First-principles data

compound; case; theory; remark; result
gaseous Zr(OMe); name: methoxozirconium; binary-encounter-Bethe (BEB) theory on G0W0 levels//ωB97X-D3(BJ); not checked against measurements; "total electron ionization cross section at 8 eV 1.65 Å²; total electron ionization cross section at 10 eV 3.20 Å²; total electron ionization cross section at 12 eV 4.43 Å²; total electron ionization cross section at 15 eV 6.05 Å²; total electron ionization cross section at 20 eV 8.19 Å²; total electron ionization cross section at 30 eV 10.6 Å²"
gaseous TiCp2Me; name: bis(cyclopentadienyl)(methyl)titanium; binary-encounter-Bethe (BEB) theory on Hartree-Fock orbitals with an ωB97M-V threshold; not checked against measurements; "total electron ionization cross section at 8 eV 0.130 Å²; total electron ionization cross section at 10 eV 0.940 Å²; total electron ionization cross section at 12 eV 2.70 Å²; total electron ionization cross section at 15 eV 5.37 Å²"
gaseous Ta(NtBu)(NEtMe); name: (tert-butylimido)(ethylmethylamido)tantalum; binary-encounter-Bethe (BEB) theory on Hartree-Fock orbitals with an ωB97M-V threshold; not checked against measurements; "total electron ionization cross section at 8 eV 1.05 Å²; total electron ionization cross section at 10 eV 2.07 Å²; total electron ionization cross section at 12 eV 3.50 Å²; total electron ionization cross section at 15 eV 6.09 Å²"
gaseous ZrCl(OH)2; name: chlorodihydroxozirconium; binary-encounter-Bethe (BEB) theory on G0W0 levels//ωB97X-D3(BJ); not checked against measurements; "total electron ionization cross section at 8 eV 0.164 Å²; total electron ionization cross section at 10 eV 0.492 Å²; total electron ionization cross section at 12 eV 0.886 Å²; total electron ionization cross section at 15 eV 2.66 Å²; total electron ionization cross section at 20 eV 5.42 Å²; total electron ionization cross section at 30 eV 8.98 Å²"
gaseous Mo(CO)5(py); name: pentacarbonyl(pyridine)molybdenum; binary-encounter-Bethe (BEB) theory on Hartree-Fock orbitals with an ωB97M-V threshold; "not checked against measurements; its ionization threshold is unsure"; "total electron ionization cross section at 8 eV 0.185 Å²; total electron ionization cross section at 10 eV 1.32 Å²; total electron ionization cross section at 12 eV 2.61 Å²; total electron ionization cross section at 15 eV 4.64 Å²; total electron ionization cross section at 20 eV 9.26 Å²; total electron ionization cross section at 30 eV 18.3 Å²"
gaseous As(vinyl)2; name: divinylarsenic; binary-encounter-Bethe (BEB) theory on G0W0 levels//ωB97X-D3(BJ); not checked against measurements; "total electron ionization cross section at 8 eV 0.0725 Å²; total electron ionization cross section at 10 eV 0.431 Å²; total electron ionization cross section at 12 eV 1.43 Å²; total electron ionization cross section at 15 eV 3.37 Å²; total electron ionization cross section at 20 eV 6.66 Å²; total electron ionization cross section at 30 eV 11.2 Å²"
gaseous TaCl4; name: tantalum tetrachloride; binary-encounter-Bethe (BEB) theory on G0W0 levels//ωB97X-D3(BJ); not checked against measurements; "total electron ionization cross section at 8 eV 0.0433 Å²; total electron ionization cross section at 10 eV 0.264 Å²; total electron ionization cross section at 12 eV 0.463 Å²; total electron ionization cross section at 15 eV 2.59 Å²; total electron ionization cross section at 20 eV 7.22 Å²; total electron ionization cross section at 30 eV 13.0 Å²"
gaseous Ir(CO)(N2); name: carbonyl(dinitrogen)iridium; binary-encounter-Bethe (BEB) theory on G0W0 levels//ωB97X-D3(BJ); not checked against measurements; "total electron ionization cross section at 8 eV 0.00505 Å²; total electron ionization cross section at 10 eV 0.648 Å²; total electron ionization cross section at 12 eV 1.82 Å²; total electron ionization cross section at 15 eV 3.35 Å²; total electron ionization cross section at 20 eV 5.87 Å²; total electron ionization cross section at 30 eV 9.65 Å²"